DFT results

Zr3VCN3 [P4/mmm], fixed Zr3HfCN3 cell; PBEsol+DMFT; largest long-lived d-shell local moment in the paramagnetic state 2.369 Bohr magnetons; highest instantaneous on-site magnetic moment of the d electrons 2.694 Bohr magnetons
MnCo3Fe2Ni2 [P-4m2], fixed MnCo3Pt2Ni2 cell; r²SCAN; magnetization M 2.06 μB per atom
CsMnCoCl6 [P312]; MACE-MPA-0 (machine-learned potential); Hill shear modulus 6.70 GPa; Hill Young's modulus EH 17.69 GPa; elastic stiffness constant C11 33.39 GPa; elastic stiffness constant C12 17.87 GPa; elastic stiffness constant C13 6.89 GPa; elastic stiffness constant C33 23.37 GPa
Mg3Cu2Zn [Cmmm]; GGA-PBEsol; average volume per atom 15.7 Å³ per atom
Al3In3N3P2As [P1]; PET-OMat-S (machine-learned potential); average volume per atom 17.9 Å³ per atom
SiGeO4 [I-4]; GGA-PBEsol; calculated bandgap 4.75 eV
MnFe2PdCo2 [P4mm]; GGA-PBEsol; average volume per atom 12.0 Å³ per atom
C4H4Cl2 [P-1], external pressure of 1.5 GPa; rVV10; me* 0.98 m0